Calculations on a Ga atom (bonded to 4 O; 2.77 Å from the defect) at interstitial H (charge -1; as a hydroxyl; nearest metals Zn at 2.5 Å, Ga at 2.6 Å, Zn at 2.6 Å, Ga at 2.8 Å and In at 2.8 Å) in amorphous InGaZnO<sub>4</sub> generated with a cooling rate of 270 K/ps with r2SCAN meta-GGA (remark: not checked against measurements; a learned potential made the glass; it may ionize in a larger cell; metals trap two of the electrons, and in HSE06 such forms are almost never as stable as charge +1; without the cell's charged background, about 0.2 eV higher per unit of positive charge; with the core hole its sign may differ) yield a Ga 1s binding energy shift in the initial-state approximation, relative to the Ga mean in the pristine film of -0.21 eV and a Ga 1s BE shift (initial state only, same atom, defective minus pristine) of 0.02 eV. With rev-vdW-DF2, we obtain for SiIOCH<sub>3</sub>* on Si-terminated NbSi<sub>2</sub>(10-12) (remark: the surface itself rearranges; some starts fell apart, so it may be short-lived) a Si-I bond length of the adsorbed species of 2.51 Å. Calculations on the first transition state for Al–N bond cleavage in Al(OH)<sub>2</sub>(H<sub>2</sub>O)-NHAl(OH)<sub>2</sub>(H<sub>2</sub>O) (AlN cluster model) by HCl in water (3 further explicit waters, etchant at 1 mol/L, its parts already together, a path on which the metal first binds the new group; at this point: Al-Cl forms) with B3LYP-D4/C-PCM yield an interatomic distance r(Al-N) for the bond to the departing group of 1.930 Å, a modulus of the imaginary frequency ω<sub>i</sub> of 61 cm-1, an interatomic distance r(Al-Cl) for the developing bond of 2.895 Å and an angle of the bond being formed to the leaving-group bond of 170 deg. With rev-vdW-DF2//r2SCAN+rVV10, we obtain for the etch step (*O)3Si(CH3) + H2O(g) → (*O)3Si(OH) + CH4(g) (H2O replacing CH3) on a-SiO<sub>2</sub> with 4.1 Si-CH<sub>3</sub> groups/nm² (initial d(Si-O) = 1.61, 1.64, 1.66 Å and d(Si-C) = 1.84 Å at the reacting Si, 1.84 Å bond broken, cell area 1.45 nm²) (remark: r2SCAN+rVV10 missed its lab check on barriers; may include the release of crowding strain; one patch of a glass that a learned potential made; one site of one small amorphous model) a ΔE‡ relative to the adsorbed reactants of 2.12 eV, an energy of the transition state with respect to the infinitely separated reactants of 1.74 eV and a reverse activation energy relative to the adsorbed products of 2.99 eV.